Computed values

Q: What does PBEsol ΔSCF on r2SCAN+rVV10 geometries give for a surface Ir atom (bonded to 9 Ir, and to C and B of the adsorbate; 0.2 Å above the adsorbate-free surface's top heavy atom) beside reacted BMe3 (split into C2H6B (on Ir) and CH3 (on Ir)) on bare Ir(111) (coverage 0.98 per nm²) (remark: its lab check passed, but had no case like this; other products may be lower)?
A: The core-level Ir 4f7/2 binding energy (from the Fermi level, calibrated to one measured line) is 60.55 eV and the core-level Ir 4f7/2 binding-energy shift (relative to the substrate's own line) is -0.25 eV.